At the r2SCAN meta-GGA level, ScAsS3 (space group Cmc21) shows a r2SCAN-calculated ε$_{inf}$ of 9.00. According to r2SCAN meta-GGA, YZrO3 (space group C2) has a r2SCAN-calculated ε$_{inf}$ of 6.65. At the r2SCAN meta-GGA level, AgCu2AlGeS5 (space group Cc) shows a r2SCAN-calculated ε$_{inf}$ of 7.63. At the r2SCAN meta-GGA level, 2H-GeSi shows a r2SCAN-calculated ε$_{inf}$ of 12.55. At the r2SCAN meta-GGA level, Co$_{3}$AlO$_{6}$ (space group Pc) shows a r2SCAN-calculated ε$_{inf}$ of 9.18. At the r2SCAN meta-GGA level, HgZn$_{2}$BeSe$_{4}$ (space group I-4) shows a r2SCAN-calculated ε$_{inf}$ of 7.07. According to r2SCAN meta-GGA, LiLaAlSbO$_{6}$ (space group P312) has a r2SCAN-calculated ε$_{inf}$ of 3.67. According to r2SCAN meta-GGA, magnesium dimolybdate (space group P2$_{1}$) has a r2SCAN-calculated ε$_{inf}$ of 2.81. According to r2SCAN meta-GGA, Ba$_{3}$Al$_{2}$TiO$_{4}$(BO$_{3}$)$_{2}$F$_{2}$ (space group Amm2) has a r2SCAN-calculated ε$_{inf}$ of 3.43. According to r2SCAN meta-GGA, CaAlAsO4 (space group Ccc2) has a r2SCAN-calculated ε$_{inf}$ of 3.15. According to r2SCAN meta-GGA, NaThAgAs$_{2}$ (space group P-3m1) has a r2SCAN-calculated ε$_{inf}$ of 11.41. According to r2SCAN meta-GGA, LiBa3CeMgCd4As7 (space group R3m) has a r2SCAN-calculated ε$_{inf}$ of 11.54.